First-principles data

formula	symmetry	case	functional	calculated smallest direct gap [eV]
CsO2Cl	Cmcm	(100) surface, film 12.9 angstroms in thickness	HSE06	4.235
Cu2BaSb2Se6	P-1	(010) surface, film 20.4 angstroms in thickness	LDA	0.595
Sn2GeSi2	C2/m	(110) surface, H-passivated thin film, t = 8.2 Å	HSE06	2.081
Ga5PAs3Sb	Imm2	(010) surface, 6.1 Å film	HSE03	0.918